DFT results

Within optB88-vdW//rev-vdW-DF2, the reaction AlH3Br* → AlH2Br* + H* on Al-terminated Al3Ta(110) (remark: this method puts whole depositions too far uphill) is found to have a reaction energy E_rxn, non-interacting separate adsorbates of 0.12 eV.
Within PBEsol ΔSCF on HSE06 geometries, an O atom (bonded to 1 Si at 1.69 Å and 2 Al at 1.76 to 1.91 Å; 2.5 Å from the defect's centre; 1.0 Å into the amorphous Al2O3 from the interface) at an O vacancy with added H (charge +1; 0.3 Å into the amorphous Al2O3 from the interface) in a stack of amorphous Al2O3 on amorphous SiO2 (remark: atoms' shifts narrowly missed their lab check; one small model of the interface; includes a wider rearrangement of the stack) is found to have a defect-induced shift in the O 1s binding energy of the same atom of 1.06 eV, an initial-state O 1s binding energy shift relative to the same atom in the defect-free structure of 0.99 eV and a screening part of the defect-induced O 1s core-level shift (same atom, with vs. without the defect) of 0.07 eV.
Within rev-vdW-DF2, the elementary step c-(C(CH)CCCHCH)* → CHCCHCHCC* on the silicon-terminated PtSi(011) surface (cell with b < a < c) is found to have a dTS(C–C) of the breaking bond of 1.91 Å, a rigid-slab imaginary frequency at the first-order saddle point, given as a positive number of 419 cm^-1, a total net Bader charge of the adsorbed species in the TS geometry of -1.57 e and a zero-point energy correction to the forward activation energy of -0.10 eV.
A C atom (bonded to O and 2 C; one of 2 alike) of intact adsorbed acetylacetone (enol) on amorphous Al2O3 with 7.2 OH groups/nm² (coverage 0.90 per nm²) was studied in r²SCAN ΔSCF on r²SCAN+rVV10 geometries (remark: not checked against measurements; one small patch, and a learned potential made the glass; the surface is metastable, as it has a lower form), where its initial-state part of the C 1s shift (relative to C bonded to O and 2 C in gaseous Hacac, 1.31, 1.38 and 1.49 Å from its heavy neighbours) equals 1.22 eV.
Cl loss from SiCl2I2* to give SiClI2* and Cl* on the Si-terminated (210) facet of TiSi (axis convention b < c < a) was studied in rev-vdW-DF2 (remark: not checked against measurements; an adsorbate has partly split), where its reaction energy E_rxn, non-interacting separate adsorbates equals -0.83 eV.
Within r²SCAN-D4//ωB97X-D3(BJ), the gas-phase ion-pair formation e⁻ + PMe2(NHMe) → PMe(NHMe)⁺ + CH3⁻ + e⁻ (remark: not checked against measurements) is found to have a thermochemical threshold at 0 K of 9.29 eV.
an Si_Hf–V_O pair at the 180° domain wall lying in the (010) plane of the polar o-phase (Pca2₁) of Hf0.5Zr0.5O2 (with the tetragonal pattern kept and the polar layers in register, cations ordered in planes that alternate along c, charge 0, defect at (0, 0, 0) and (0.25, -0.25, 0.25) of the non-polar parent's cell, 3-fold O site, one defect per 53 Å² of wall) was studied in r²SCAN+rVV10, where its shortest bond distance around Si at the energetically preferred domain-wall site equals 1.67 Å, its net Bader charge of Si at its preferred position at the wall equals 3.30 e, its shortest bond length of Si in the energetically favored domain equals 1.67 Å and its Bader charge on Si in the energetically favoured domain equals 3.30 e.
Within HSE06 on r²SCAN geometries, shear displacement of 1/6[11-2] across the (111) slip plane in SiC (F-43m) (in the glide set, under 2% tensile biaxial strain in the plane) (remark: not checked against measurements) is found to have an unstable stacking fault energy γ_usf with relaxation only normal to the slip plane of 2816 mJ/m² and a γ-surface energy at the full slip vector, atoms relaxed only perpendicular to the slip plane of 26.9 mJ/m².
Mo(cyclo[CCHCHCHCHCH])(CO)3 adsorbed on Mo(110) precovered with 11.4 O per nm² (1.75 nm² cell) was studied in optB88-vdW//rev-vdW-DF2 (remark: the same calculation in rev-vdW-DF2 missed its lab check on clean surfaces; the layer has a lower arrangement that the search missed), where its ΔE_form (ref. Mo(s), CH4(g), H2O(g), H2(g)) equals 10.96 eV and its adsorption energy penalty vs. the clean surface (positive = weaker binding) equals 3.58 eV.
A Cl atom (bonded to Mo) of intact adsorbed MoO2Cl2 on hydroxylated monoclinic ZrO2(-111) surface (4.5 bridging OH/nm²) (coverage 0.75 per nm²) was studied in r²SCAN ΔSCF on r²SCAN+rVV10 geometries (remark: not checked against measurements; a bond of the surface opens), where its Cl 2p3/2 binding energy shift relative to Cl bonded to Mo in gas-phase MoO2Cl2 equals -2.80 eV, its Cl 2p3/2 BE shift, initial-state part (reference: Cl bonded to Mo in gas-phase MoO2Cl2) equals -1.43 eV and its Cl 2p3/2 core-level shift minus its initial-state part, relative to Cl bonded to Mo in gas-phase MoO2Cl2 equals -1.37 eV.
Within transition-state theory on rev-vdW-DF2//r²SCAN+rVV10, the reaction Si-H* + MoO2Cl2 → Si-MoO2Cl* + HCl (ligand exchange on a hydrogen-ended surface) on Si0.5Ge0.5(100)-(2×1), with one H on each dimer atom (1.22 nm² cell) (remark: not checked against measurements; one random arrangement of the alloy) is found to have a log10 k (s⁻¹) for barrier crossing from the adsorbed state, 300 °C of 2.9 and a log10 k (s⁻¹) for barrier crossing from the adsorbed state, 400 °C of 4.4.
α-quartz SiO2(0001) with 9.7 OH per nm² before adsorption, all in geminal Si(OH)2 pairs, after taking up 0.7 HF per nm² (1.44 nm² cell) was studied in rev-vdW-DF2//r²SCAN+rVV10, where its vacuum level offset between the modified and unmodified surfaces (modified minus unmodified), referenced to the bulk-like region of the slab equals -0.25 eV.
the gas-phase dissociative electron attachment e⁻ + Ni(MeCp)H → Ni(MeCp) + H⁻ was studied in ωB97M-V//ωB97X-D3(BJ) (remark: not checked against measurements), where its thermochemical threshold at 0 K equals 2.06 eV.
A Zn atom (bonded to 4 O; 2.98 Å from the defect) (the higher in shift of 2 such) at an O vacancy (charge 0; the missing O was bonded to 2 In and 2 Zn; nearest metals In at 1.5 Å, Zn at 1.9 Å, In at 2.6 Å, Zn at 3.0 Å and Zn at 3.0 Å) in non-crystalline In-Zn oxide of metal composition In:Zn = 1:2 was studied in DFT (r2SCAN) (remark: not checked against measurements; a learned potential made the glass; with the core hole its sign may differ), where its ΔEB(Zn 1s, initial state) with respect to the pristine-film Zn average equals 0.65 eV and its initial-state Zn 1s core-level shift (CLS) from the same atom's binding energy in the pristine structure equals 0.17 eV.
Methanesulfonic acid adsorbed on amorphous Si3N4 with 4.3 NH2 and 4.3 NH per nm² (1.16 nm² cell, gas at 10 Pa) was studied in transition-state theory on r²SCAN+rVV10 (remark: not checked against measurements; one patch of a glass that a learned potential made; the slab has a lower form), where its log10 of the fractional coverage of physisorbed or chemisorbed intact molecules in equilibrium with the gas at 250 °C, not counting reactions equals -3.0.
Within rev-vdW-DF2 with HSE06 band edges, a Zn dopant on a Ge site in α-GeTe (with the pure elements as reservoirs) (remark: not checked against measurements) is found to have a defect formation energy at mid-gap of -0.05 eV and a preferred defect charge q with the electron chemical potential at mid-gap of 0.00 e.
gaseous NbOF3 (name: trifluorooxoniobium) was studied in ωB97M-V//ωB97X-D3(BJ), where its energy change of the cation on relaxation from the neutral geometry equals -0.96 eV and its E(anion, optimized) − E(anion, neutral geometry) equals -1.02 eV.
Within DFT (r2SCAN), an O atom (neighbours Ga at 1.92 Å (which has 4 O), Zn at 1.94 Å (4 O), Ga at 1.98 Å (5 O), In at 2.63 Å (5 O); 3.35 Å from the defect) at an O vacancy (charge 0; the missing O was bonded to 2 In and 1 Ga; nearest metals Ga at 1.4 Å, In at 1.8 Å, In at 2.3 Å, Zn at 2.7 Å and Zn at 3.4 Å) in amorphous In-Ga-Zn oxide (In:Ga:Zn = 4:2:3) (remark: not checked against measurements; a learned potential made the glass; with the core hole its sign may differ) is found to have a ΔEB(O 1s, initial state) with respect to the pristine-film O average of -0.05 eV and an initial-state O 1s core-level shift (CLS) from the same atom's binding energy in the pristine structure of -0.37 eV.
The reaction MoF6 → MoF5* + F* at a full inhibitor layer of acetic acid (bound by AcOH → C2H3O2* + ½ H2; 7.4 per nm²), less one molecule per cell, on pristine W(110) (1.48 nm² cell) was studied in optB88-vdW//r²SCAN+rVV10 (remark: not checked against measurements), where its transition-state energy referenced to the reactants at infinite separation equals -0.52 eV and its ΔE‡ shift of the TS level by the inhibitor (inhibited − uninhibited, best site on each) equals 2.19 eV.
An Ag dopant on a Si site in sinoite (Si2ON2) (in the growth that favours it most, with chemical potentials relative to the elements of 0 eV for Ag and -1.69 eV for Si) was studied in r²SCAN with HSE06 band edges (remark: not converged with the cell's size; an unsure finite-size correction; not checked against measurements), where its formation energy E_f of the defect with charge -3 for a Fermi level at the top of the valence band equals 18.57 eV, its formation energy E_f of the defect with charge -4 for a Fermi level at the top of the valence band equals 25.29 eV and its formation energy E_f of the defect with charge -5 for a Fermi level at the top of the valence band equals 31.95 eV.
Within HSE06 ΔSCF on r²SCAN geometries, a H interstitial defect in CuAu-I ordered InGaAs2 (In and Ga in alternate (001) planes (the real alloy is mostly random), charge +1, atom: Ga with 3 As at 2.41 to 2.43 Å, 2.0 Å from the defect) (remark: such values missed their lab check, which had only other elements; one k-point can split like atoms by about 0.3 eV) is found to have a Ga 2p core-level binding energy shift from the defect-free crystal of 0.75 eV.
Within RPBE//rev-vdW-DF2, the elementary step Hf(HCl)(NH2)Cl3* → Hf(NH2)Cl3* + HCl* on HfN(100) with mixed Hf/N termination (remark: the program warned about an electronic state; freeing the products takes more than this barrier; a reactant or product has no intact minimum) is found to have an activation energy from the adsorbed reactant of 0.02 eV.
GaN (P63mc) (wurtzite structure, in biaxial tension in (11-20), equal strains in the plane, free along its normal) was studied in DFT (r2SCAN) (remark: past the first instability in r2SCAN), where its length of the most stretched Ga–N bond at 14% biaxial strain equals 2.255 Å, its length of the most stretched Ga–N bond at 16% biaxial strain equals 2.319 Å and its length of the most stretched Ga–N bond at 18% biaxial strain equals 2.396 Å.
Within HSE06 on r²SCAN+rVV10 geometries, a cubic MgO (210) slab model (rock salt, Fm-3m, 11 cation layers, no substrate) (bare) (remark: not checked against measurements) is found to have a surface energy (mean of both faces) of 1.74 J/m2, an energy relative to the bulk rock salt (Fm-3m) phase of 386.0 meV per cation and a magnitude of the vacuum-level step across the film of 0.00 eV.